cobalt disilicide (CoSi2) (No. 225), cleavage along a (111) plane doped with C at Si sites, fluorite-type structure, 2.05 C per nm² or 1 per 4 primitive cells of the plane, neutral cell, cut between atomic planes 1.53 Å apart, with Si outermost on both sides | r2SCAN+rVV10 on r2SCAN geometries (remark: not checked against measurements; r2SCAN probably overstates the clean faces' magnetism) | relaxed ΔW_sep per C atom (bulk-to-surface E_seg, negative if embrittling): -0.77 eV | relative change in relaxed cleavage energy compared with the pristine crystal: -6.6 % | relaxed cleavage energy (sum over both faces): 3.59 J/m^2
one Ne atom on free-standing monolayer 1H-MoS2 with two neighbouring S vacancies in the upper face | rev-vdW-DF2 on r2SCAN+rVV10 geometries (remark: r2SCAN+rVV10 missed its lab check on the few such cases measured; bonds of the sheet break open; new bonds form within the sheet; partly strain, at r2SCAN+rVV10's lattice constant) | potential energy at the permeation saddle point relative to infinite gas–sheet separation: 7.22 eV | permeation barrier measured from the upper-side physisorbed state: 7.27 eV
amorphous indium gallium zinc oxide with an atomic ratio of In:Ga:Zn = 2:3:1, Ga atom (bonded to 4 O at 1.84 to 1.95 Å), defect-free, quenched sample 6 | HSE06 on r2SCAN geometries (remark: such values missed their lab check; a learned potential made the glass) | NQCC C_Q for Ga-71: 17.8 MHz
amorphous InGaZnO4, O atom (bonded to 3 In; 3.09 Å from the defect) at an O vacancy holding one H (charge -1; as H on metal; the missing O was bonded to 3 In and 1 Zn; nearest metals In at 1.7 Å, Zn at 1.7 Å, In at 2.1 Å, In at 2.5 Å and Ga at 3.6 Å) | HSE06 on r2SCAN geometries (remark: such values missed their lab check; a learned potential made the glass; it may ionize in a larger cell; metals trap two of the electrons, and in HSE06 such forms are almost never as stable as charge +1) | ¹⁷O NMR quadrupolar coupling parameter C_Q: 5.21 MHz
elementary step TaBr5* → TaBr4* + Br* on the Al-terminated (110) surface of Al3Ta at a preadsorbed Al coverage of 17.2 nm⁻², 1.4 nm² cell | optB88-vdW//rev-vdW-DF2 (remark: the same calculation in rev-vdW-DF2 missed its lab check on clean surfaces' barriers; the saddle has no imaginary mode on a rigid slab) | activation energy from the adsorbed reactant: 0.33 eV | apparent activation energy relative to the gas-phase reactant: -1.18 eV | change in apparent activation energy relative to the clean surface, both measured from the gas phase: 1.03 eV
amorphous SiO2 with a surface OH density of 4.1 nm⁻², etch step (*O)2SiF2 + H(g) → (*O)SiHF2 + *O• (H• breaking the Si-O back bond, from the Si side; once the site has reacted with 1 HF), at a site with one Si that starts bonded to F at 1.57, F at 1.58, O at 1.60 and O at 1.61 Å, whose 1.61 Å bond breaks, 1.45 nm² cell | HSE06-D3(BJ)//r2SCAN+rVV10 with a CCSD(T) cluster correction (remark: not checked against measurements; one patch of a glass that a learned potential made; one site of one small amorphous model; the surface is metastable, as it has a lower form) | pre-reaction adsorption energy (negative = favorable): -0.02 eV
hexagonal gallium nitride, S–vacancy complex (S_N–Vac_Ga), charge +1, spin 3/2, about C3v symmetry, nucleus: N with 4 Ga at 1.94 to 1.96 Å, 2.98 Å from the atom with the most spin, mean of 6 alike | r2SCAN on HSE06 geometries (remark: the ground state is unsure; in a test radical the isotropic part was over 25% off the all-electron value) | isotropic hyperfine parameter A_iso of ¹⁴N: 1.58 MHz | dipolar hyperfine coupling T of ¹⁴N (A∥ = A_iso + 2T): 0.79 MHz
amorphous indium gallium zinc oxide with an atomic ratio of In:Ga:Zn = 5:1:3, O atom (of a hydroxyl; neighbours Ga at 1.87 Å (which has 4 O), In at 2.18 Å (5 O); H at 0.990 Å; 0.99 Å from the defect) at interstitial H (charge +1; as a hydroxyl; nearest metals In at 2.5 Å, Ga at 2.5 Å, Zn at 2.9 Å, In at 2.9 Å and In at 3.1 Å), 1 eV broadening, energy scale calibrated to ZnO's measured peak | r2SCAN with a full core hole (remark: not checked against measurements; a learned potential made the glass; includes a lasting rearrangement of the glass) | O K-edge absorption intensity at the top of peak 1 of 3 (as a cross section): 1.20 Mb | O K-edge absorption cross section at the 2nd of 3 peaks: 0.99 Mb | photoabsorption cross-section σ at the 3rd of 3 O K-edge peaks: 0.56 Mb
borosilicate glass (BSG) with 4 B atoms per 15 Si atoms (Si30B8O72 cell), reaction Si-O + HCl → Si-Cl + H-O of one molecule with one Si-O bond, at one 1.62 Å bond picked for a low transition state, with the attacked Si bonded to 4 O, and the leaving O to 2 Si at an angle of 127° to the bond | r2SCAN on r2SCAN+rVV10 geometries (remark: not checked against measurements; the glass is a bond-switching model) | insertion energy of the intact molecule from the gas phase to a site beside the bond in the empty glass: -0.22 eV
HfO2/SiO2 on a (001)-oriented silicon substrate, O atom (bonded to 2 Si at 1.64 to 1.65 Å with an angle of 144°; 3.6 Å from the defect's centre; 2.4 Å into the amorphous SiO2 from the Si/SiO2 interface at the channel's lower face) at an O vacancy (charge 0; 0.2 Å into the Si from the Si/SiO2 interface at the channel's lower face) in a stack | r2SCAN ΔSCF on HSE06 geometries (remark: atoms' shifts narrowly missed their lab check; one small model of the interface) | shift in the oxygen 1s binding energy from its average in the interior of the amorphous SiO2 on the channel's upper face in the structure without the defect: 0.10 eV
amorphous indium gallium zinc oxide with an atomic ratio of In:Ga:Zn = 4:1:1, O atom (bonded to 2 In and 1 Ga; 3.40 Å from the defect) at an O vacancy (charge +2; the missing O was bonded to 3 In; nearest metals In at 2.3 Å, In at 2.4 Å, In at 2.8 Å, In at 3.6 Å and In at 3.6 Å) | LAK on r2SCAN geometries (remark: such values missed their lab check; a learned potential made the glass; includes a lasting rearrangement of the glass) | ¹⁷O NMR quadrupolar coupling parameter C_Q: 3.70 MHz
FE Hf0.5Zr0.5O2(001) (Pca2_1) between Si-terminated CoSi2(001) plates with no voltage across them, 8 cation planes thick, ordered alloy, fluorite-type CoSi2 strained to fit the film, abrupt single-domain model, polarization counted from cubic fluorite, with 1/2 O added and 1/2 H added for each outermost cation at its top interface, polarized toward the top interface | RPBE on r2SCAN+rVV10 geometries (remark: not checked against measurements; the electrode is strained by up to 5.1%; an electrode reconstructed; includes any change in the interface's reconstruction) | ΔEOH relative to the stoichiometric interface, O2 and H2 references at 0 K, uncorrected: -3.15 eV per OH added